Simulation summary

1. fcc Co: PBEsol magnetic moment 1.62 μB/atom [measured: saturation moment per atom 1.8 μB (fcc)]